Simulation summary

crystal, space group, theory, result
rhombohedral TlH₃Cl₆, "R3m, rhombohedral", r²SCAN+rVV10 shifted to the HSE06 gap, refractive index at 589 nm (across c) 1.71; refractive index at 589 nm (along c) 1.83
CeBr2Cl, Cmcm, r²SCAN+rVV10 shifted to the HSE06 gap, refractive index at 589 nm (along a) 1.90; refractive index at 589 nm (along b) 1.81; refractive index at 589 nm (along c) 1.90
Ba2SrV2O8, R-3m, r²SCAN shifted to the HSE06 gap, refractive index at 589 nm (across c) 1.98; refractive index at 589 nm (along c) 2.01
tetragonal GeSiO₄, "I-4, tetragonal", r²SCAN shifted to the HSE06 gap, refractive index at 589 nm (across c) 1.54; refractive index at 589 nm (along c) 1.53
Co2P2O7, P21/c, r²SCAN+U shifted to the HSE06 gap, refractive index at 589 nm (at 5° from a) 1.73; refractive index at 589 nm (nearly perpendicular to the ab plane) 1.74; refractive index at 589 nm (along b) 1.76
tetragonal KAtBr₄, "I4/mcm, tetragonal", r²SCAN+rVV10 shifted to the HSE06 gap, refractive index at 589 nm (across c) 2.25; refractive index at 589 nm (along c) 2.73
triclinic C₁₅H₁₆N₂O₅S, "P-1, triclinic", r²SCAN+rVV10 shifted to the HSE06 gap, refractive index at 589 nm (at 46° from a) 1.65; refractive index at 589 nm (at 35° from c) 1.77; refractive index at 589 nm (at 22° from b) 1.87
triclinic Ca₂(BO₃)(OH)·H₂O, "P1, triclinic", r²SCAN shifted to the HSE06 gap, refractive index at 589 nm (at 41° from c) 1.58; refractive index at 589 nm (at 6° from b) 1.63; refractive index at 589 nm (at 41° from a) 1.63